Computed values

Task: estimate the rSCAN result for Ge3Sn3Si2 (space group Cm) (remark: doubtful: it includes the strain energy of another functional's geometry).
Answer: excess enthalpy over a mechanical mixture of I-42m Ge3Si5 and I-42m Ge3Sn5 41.60 meV atom⁻¹

Q: What does rSCAN give for Ge3Sn4Si (space group I-42m) (remark: doubtful: it includes the strain energy of another functional's geometry)?
A: The excess enthalpy over a mechanical mixture of I-42m Ge3Si5 and I-42m Ge3Sn5 is 31.25 meV atom⁻¹.

Q: What does SevenNet-l3i5 (machine-learned potential) give for Ge3SnSi4 (space group Cm)?
A: The excess enthalpy over a mechanical mixture of I-42m Ge3Si5 and I-42m Ge3Sn5 is 19.40 meV atom⁻¹.